Computed values

At the DFT (r2SCAN) level, Ag3Cl2CrF6 (C2/m, monoclinic) shows a mean spins by Hirshfeld partitioning (Cr) of 2.18 μB.